Calculated properties

orthorhombic InMgYS4 in Imma, No. 74, missing magnesium atom (VMg), growth conditions most conducive to defect formation by r²SCAN with HSE06 band edges (remark: further charges may be stable) → E_form at the VBM (q = +4) 0.59 eV, E_form at the VBM (q = +3) 0.68 eV, E_form at the VBM (q = +2) 0.70 eV, E_form at the VBM (q = 0) 1.95 eV, E_form at the VBM (q = -2) 4.53 eV